Simulation summary

Crystal	Case	Functional	Remark	Result
gaseous CrMe2⁺	sextet, rearranged, cation of: dimethylchromium	ωB97X-D3(BJ)	-	Hirshfeld charge on Cr 0.75 e; unpaired spin population on chromium from Hirshfeld analysis 4.86
gaseous Cr(acac)2⁻	quartet, anion of: bis(acetylacetonato)chromium	ωB97X-D3(BJ)	-	Hirshfeld charge on Cr 0.48 e; least positive Hirshfeld charge on one acetylacetonato ligand -1.03 e; most positive Hirshfeld charge on one acetylacetonato ligand -0.45 e; unpaired spin population on chromium from Hirshfeld analysis 3.64; lowest Hirshfeld spin population on one acetylacetonato ligand -0.76; highest Hirshfeld spin population on one acetylacetonato ligand 0.13
gaseous CrH2	name: chromium dihydride	ωB97X-D3(BJ)	-	Hirshfeld charge on Cr 0.41 e; Hirshfeld atomic charge of each H -0.20 e; unpaired spin population on chromium from Hirshfeld analysis 4.09; Hirshfeld spin on each H -0.05
gaseous Cr(CO)6⁺	doublet, cation of: hexacarbonylchromium	ωB97X-D3(BJ)	-	Hirshfeld charge on Cr 0.29 e; Hirshfeld partial charge on each coordinated CO 0.12 e; unpaired spin population on chromium from Hirshfeld analysis 0.85; sum of the C and O Hirshfeld spin populations in each carbonyl ligand 0.03
gaseous Cr(PF3)3⁻	sextet, anion of: tris(trifluorophosphine)chromium	ωB97X-D3(BJ)	a ground state's spin is unsure	Hirshfeld charge on Cr -0.10 e; least positive Hirshfeld charge on one trifluorophosphine ligand -0.30 e; most positive Hirshfeld charge on one trifluorophosphine ligand -0.29 e; unpaired spin population on chromium from Hirshfeld analysis 3.81; lowest Hirshfeld spin population on one trifluorophosphine ligand 0.24; highest Hirshfeld spin population on one trifluorophosphine ligand 0.49
gaseous CrOCl	name: chlorooxochromium	ωB97X-D3(BJ)	-	Hirshfeld charge on Cr 0.65 e; Hirshfeld charge on O -0.37 e; Hirshfeld charge on Cl -0.28 e; unpaired spin population on chromium from Hirshfeld analysis 3.17; unpaired spin population on oxygen from Hirshfeld analysis -0.20; unpaired spin population on chlorine from Hirshfeld analysis 0.03
gaseous Cr(CO)2⁻	quartet, anion of: dicarbonylchromium	ωB97X-D3(BJ)	a ground state's spin is unsure	Hirshfeld charge on Cr 0.02 e; Hirshfeld partial charge on each coordinated CO -0.51 e; unpaired spin population on chromium from Hirshfeld analysis 3.97; sum of the C and O Hirshfeld spin populations in each carbonyl ligand -0.49
gaseous CrF2⁻	sextet, anion of: chromium difluoride	ωB97X-D3(BJ)	-	Hirshfeld charge on Cr 0.01 e; Hirshfeld atomic charge of each F -0.51 e; unpaired spin population on chromium from Hirshfeld analysis 4.84; Hirshfeld spin on each F 0.08
gaseous CrI	name: chromium monoiodide	ωB97X-D3(BJ)	-	Hirshfeld charge on Cr 0.35 e; Hirshfeld charge on I -0.35 e; unpaired spin population on chromium from Hirshfeld analysis 4.92; unpaired spin population on iodine from Hirshfeld analysis 0.08
gaseous CrCp⁻	septet, anion of: (cyclopentadienyl)chromium	ωB97X-D3(BJ)	-	Hirshfeld charge on Cr -0.37 e; Hirshfeld charge of the cyclopentadienyl ligand -0.63 e; unpaired spin population on chromium from Hirshfeld analysis 5.66; Hirshfeld spin population on the Cp ligand 0.34
gaseous CrO2H2⁺	doublet, rearranged, cation of: dihydridodioxochromium	ωB97X-D3(BJ)	-	Hirshfeld charge on Cr 1.07 e; least positive Hirshfeld charge at a single O center -0.24 e; highest net charge on an individual oxygen atom from Hirshfeld population analysis -0.12 e; least positive Hirshfeld charge at a single H center 0.02 e; highest net charge on an individual hydrogen atom from Hirshfeld population analysis 0.27 e; unpaired spin population on chromium from Hirshfeld analysis 1.13
gaseous CrO2(NH2)2	name: diamidodioxochromium	ωB97X-D3(BJ)	a structure keeps a stray imaginary mode	Hirshfeld charge on Cr 0.76 e; Hirshfeld atomic charge of each O -0.31 e; Hirshfeld q(NH2) per ligand -0.07 e
gaseous CrO2(OH)2⁻	doublet, anion of: dihydroxodioxochromium	ωB97X-D3(BJ)	-	Hirshfeld charge on Cr 0.61 e; q_Hirshfeld of each terminal O on the central Cr -0.47 e; Hirshfeld (stockholder) charge on each hydroxo group -0.33 e; unpaired spin population on chromium from Hirshfeld analysis 1.00; Hirshfeld spin population on each terminal O atom bonded to the central Cr -0.04; min ρ_spin(OH ligand, Hirshfeld) 0.03
gaseous CrO2⁺	doublet, cation of: chromium dioxide	ωB97X-D3(BJ)	-	Hirshfeld charge on Cr 1.28 e; Hirshfeld atomic charge of each O -0.14 e; unpaired spin population on chromium from Hirshfeld analysis 1.28; Hirshfeld spin on each O -0.14
gaseous CrOCl3⁻	triplet, anion of: trichlorooxochromium	ωB97X-D3(BJ)	-	Hirshfeld charge on Cr 0.47 e; Hirshfeld charge on O -0.36 e; Hirshfeld atomic charge of each Cl -0.37 e; unpaired spin population on chromium from Hirshfeld analysis 1.93; unpaired spin population on oxygen from Hirshfeld analysis -0.12; Hirshfeld spin on each Cl 0.06
gaseous CrO2Br⁺	singlet, cation of: bromodioxochromium	ωB97X-D3(BJ)	a ground state's spin is unsure	Hirshfeld charge on Cr 1.03 e; Hirshfeld atomic charge of each O -0.11 e; Hirshfeld charge on Br 0.19 e